{"compound": "orthorhombic AuCa2GeSi2", "space_group": "Fmmm", "method": "r²SCAN", "N_3d(EF) of Ca in states/(eV·Ca atom)": 0.14, "N_5d(EF) of Au in states/(eV·Au atom)": 0.021, "N_4s(EF) of Ge in states/(eV·Ge atom)": 0.001, "N_4p(EF) of Ge in states/(eV·Ge atom)": 0.077, "N_3p(EF) of Si in states/(eV·Si atom)": 0.11}
{"compound": "monoclinic ordered Mg0.5Zn2.5Rh2", "space_group": "C2/m", "method": "r²SCAN", "lightness (L*)": 81, "CIE 1976 a* coordinate": -1, "color parameter b*": 6, "C*ab": 6}
{"compound": "trigonal ordered Cs0.5Na0.5OsO4", "space_group": "P-3m1", "method": "r²SCAN", "cell volume per atom [Å³/atom]": 21.2}
{"compound": "Ca2HgO2Br2", "space_group": "C2/m", "method": "r²SCAN", "bulk modulus [GPa]": 47}
{"compound": "monoclinic CuNb2S6", "space_group": "C2/m", "method": "r²SCAN+rVV10", "resistivity–mean free path product along the worst axis [×10⁻¹⁶ Ω m²]": 135}
{"compound": "Ba2Pd3ZnSb4", "space_group": "P-4m2", "method": "r²SCAN+rVV10", "reflectance at 450 nm [%]": 41, "reflectance at 550 nm [%]": 34, "reflectance at 633 nm [%]": 39, "reflectance at 650 nm [%]": 40}
{"compound": "tetragonal AlCu2MnSe4", "space_group": "I-4", "method": "r²SCAN", "quadrupole asymmetry parameter for selenium": 0.29}
{"compound": "monoclinic Co2MnO8P2", "space_group": "P2_1/c", "method": "r²SCAN+U", "cell volume per atom [Å³/atom]": 12.8}
{"compound": "La3AgN", "space_group": "Cmcm", "method": "r²SCAN+rVV10", "nitrogen 2p occupation number per atom": 3.9, "occupied N 2p band center relative to the Fermi level [eV]": -3.09}
{"compound": "trigonal Ga2LiPt2Y", "space_group": "P-3m1", "method": "r²SCAN", "principal component of the electric field gradient at the lithium site [×10²¹ V/m²]": 0.02, "principal component of the electric field gradient at the yttrium site [×10²¹ V/m²]": -3.08, "quadrupole asymmetry parameter for yttrium": 0.00, "principal component of the electric field gradient at the gallium site [×10²¹ V/m²]": 8.94, "quadrupole asymmetry parameter for gallium": 0.00, "Ga quadrupolar coupling constant CQ (absolute value) [MHz]": 36.9}
{"compound": "Ga4AsP3", "space_group": "P-43m", "method": "r²SCAN", "gallium 4s occupation number per atom": 1.0, "normalized first moment of the occupied Ga 4s projected density of states about the VBM [eV]": -7.16, "gallium 4p occupation number per atom": 1.9, "arsenic 4s occupation number per atom": 1.4, "normalized first moment of the occupied As 4s projected density of states about the VBM [eV]": -10.90, "arsenic 4p occupation number per atom": 3.7}
{"compound": "rhombohedral Ag9Bi2Ca", "space_group": "R-3m", "method": "r²SCAN", "mean Bader charge on calcium atoms [e]": 1.47, "mean Bader charge on silver atoms [e]": -0.17, "mean Bader charge on bismuth atoms [e]": 0.05}
{"compound": "L12 YPd3", "space_group": "Pm-3m", "method": "r²SCAN", "interband contribution to ε2 at 3 eV": 23, "interband contribution to ε2 at 5 eV": 11}
{"compound": "monoclinic RhSi2Sr", "space_group": "P2_1/m", "method": "r²SCAN", "cell volume per atom [Å³/atom]": 19.3}
{"compound": "monoclinic O5SeV", "space_group": "C2/c", "method": "r²SCAN", "calculated electronic band gap [eV]": 0.55}
{"compound": "orthorhombic SiC6N4H8F6", "space_group": "Cmmm", "method": "r²SCAN+rVV10", "hydrogen 1s occupation number per atom": 0.6, "normalized first moment of the occupied H 1s projected density of states about the VBM [eV]": -7.89, "fluorine 2p occupation number per atom": 5.7, "normalized first moment of the occupied F 2p projected density of states about the VBM [eV]": -3.86}